DFT results

Ni at the Σ11 (113)[1-10] symmetric tilt grain boundary in fcc Cu, substituting on the most compressed Cu site, one solute atom per 0.85 nm²
functional: DFT-r2SCAN
remark: this method missed its lab check
ΔE_seg (bulk Cu substitutional reference, negative = exothermic segregation): 0.02 eV